fluorinated monoclinic ZrO2(-111) surface at a F coverage of 18.0 nm⁻², reaction Zr* + F* + HCl(g) → ZrCl* + HF(g) at a top Zr atom (originally bonded to 6 F; already out on the surface, 6.4 Å from its lattice site), rebuilt surface structure, A_cell = 1.33 nm² / RPBE//r2SCAN+rVV10 (remark: not checked against measurements; the surface has many rebuilt forms, and lower ones may exist; the surface is metastable, as it has a lower form) / energy of reaction for ligand uptake 0.33 eV